Computed values

According to CCSD(T)//ωB97X-D3(BJ), the SH⁻ + Ta(SH)3 fragmentation channel in DEA to gaseous Ta(SH)4 (remark: not checked against measurements; a ground state's spin is unsure) has a thermochemical threshold at 0 K of 1.37 eV.
At the ωB97M-V//r2SCAN+rVV10 level, the etch step (*O)2(*S)SiF + HF(g) + H2O(g) → (*O)(*S)SiF2 + *OH + H2O(g) (HF breaking the Si-O back bond, with H2O as the proton's relay; S in place of one of the site's O neighbours) on α-cristobalite SiO2(101) with 4.9 single silanols per nm² (1.63 nm² cell) (remark: r2SCAN+rVV10 missed its lab check on barriers; a better way to the gas may need less) shows an Ea,overall (largest rise from any state to a later one, incl. desorption) of 1.22 eV.
According to DD-PBE0 on HSE06 geometries, a substitutional Ni impurity at the Hf site in baddeleyite-type HfO2 (charge -2, spin 1, about C1 symmetry, nucleus: Hf with 7 O at 1.97 to 2.28 Å, 3.78 Å from the atom with the most spin) has a Voronoi spin population of the atom of 0.004 electrons.
According to DFT (PBEsol), Y substituting for Al in a stack of amorphous Al2O3 sandwiched between Mo(110) electrodes, with 6.2 nm⁻² of excess O (2.4 Å from the electrode's outer plane at interface 1, at a site bonded to 5 O, 8.9×10¹³ per cm²) (remark: one site in one model; only its sign was checked against measurements) has an electron injection barrier shift (positive = EWF increase) of 0.04 eV.